DFT results

1. Al₃GaO₆ (R3̄), R3̄ chemical order, 12% hetero-pairs: DFT-r2SCAN (remark: doubtful: it includes the strain energy of another functional's geometry) energy per atom referenced to the R3 atomic arrangement 1.251 meV atom⁻¹